{"compound": "bare monoclinic WO3(001)", "system": "ordered monolayer of the phosphonic acid C6H7O3P (R-PO(OH)2 → RPO3H* + H*, R = phenyl, H* on a surface anion), 1.84 molecules per nm², 1 per cell", "method": "BEEF-vdW on rev-vdW-DF2 geometries", "remark": "not checked against measurements; protons moved, so the layer isn't quite the equation's product", "ΔE_rxn per molecule (vs uncoated surface + gas, negative if favourable) [eV]": -1.64}